{"compound": "cubic perovskite rubidium zinc fluoride", "space_group": "Pm-3m, no. 221", "system": "+2% biaxial strain in the (110) plane", "method": "DFT (PBEsol)", "static relative permittivity": 9.1}
{"compound": "trigonal CaZnO2", "space_group": "P3m1, no. 156", "system": "-1.5% biaxial strain in the (11-20) plane", "method": "DFT-LDA", "static relative permittivity": 9.3}